DFT results

NiAl$_6$ [I4/mmm] / PBEsol / density 3.503 g/cm³ / mean distance to the nearest neighbour 2.662 Å / lattice constant a 2.797 Å / lattice constant c 26.73 Å / mean distance from the Ni site to its 8 nearest neighbours 2.482 Å